| crystal | case | method | remark | breaking Mo-F bond distance at the TS [Å] | absolute value of the transition-state imaginary frequency, frozen slab [cm-1] | net adsorbate charge at the transition state from Bader analysis [e] | zero-point energy contribution to the forward activation barrier [eV] |
|---|---|---|---|---|---|---|---|
| the reaction MoO2F* → MoO2* + F* on Mo(110) precovered with 16.9 Si per nm² | 1.12 nm² cell | rev-vdW-DF2 | the barrier may be too high, as the path starts above the reactants' lowest state | 2.05 | 43 | -1.03 | -0.03 |